Simulation summary

Within r2SCAN, an In atom (bonded to 6 O at 2.12 to 2.43 Å) in InGaZnO₄ in the amorphous state (defect-free, melt-quenched sample 6) (remark: such values missed their lab check, which had only other elements; a learned potential made the glass; the sign means little, as η is near 1) is found to have a ¹¹⁵In NQCC (C_Q) of -153 MHz and an electric field gradient asymmetry parameter of 0.98.